r²SCAN ΔSCF on r²SCAN+rVV10 geometries predicts that an N atom (bonded to 2 C and Si, and to Si of the surface; N-C 1.49 to 1.51 Å, N-Si 2.13 Å, N-surface Si 1.81 Å) of intact adsorbed SiH2(NEt2)2 on bare (0001) face of beta-Si₃N₄ (surface coverage 0.67 nm⁻²) (remark: its lab check passed, but had no case like this; the surface is metastable, as it has a lower form; partly dissociated, with a bond stretched by over 18%; at best metastable, as a reacted form is lower) has a N 1s core ionization energy (relative to the vacuum level of the surface with no adsorbate, calibrated using one experimental peak) of 404.67 eV, a N 1s chemical shift referenced to the substrate's own N 1s line of 2.04 eV, an initial-state contribution to the N 1s core-level shift relative to the substrate peak of 1.88 eV and a N 1s core-level shift from the substrate line (final-state part only) of 0.16 eV.